crystal, space group, case, functional, result
RhSn2, Fm-3m, +2% (001) biaxial strain, r²SCAN+rVV10, density of states N(E) averaged over approximately E_F ± 0.2 eV 0.367 states/eV per atom; average electron speed at the Fermi level 8.614 10⁵ m/s; energy difference ΔE with respect to the unstrained lattice 7.885 meV atom⁻¹; direction-averaged in-plane stress σ_ip (positive for tension) 3.101 GPa
A15 Nb3Pt, -, -, MS0, density of states N(E) averaged over approximately E_F ± 0.2 eV 1.243 states/eV per atom
Ba2CdO3, P-3m1, -, PET-MAD-S 1.6 (machine-learned potential), Voigt–Reuss–Hill shear modulus 17.28 GPa; isotropic Young's modulus in the Voigt–Reuss–Hill (VRH) scheme 48.65 GPa; elastic stiffness coefficient c11 115.1 GPa; elastic stiffness coefficient c12 87.72 GPa; elastic stiffness coefficient c13 61.64 GPa; elastic stiffness coefficient c33 136.4 GPa
Ga5Sb3N6As2, P3m1, -, PBEsol, density of states N(E) averaged over approximately E_F ± 0.4 eV 0.264 states/eV per atom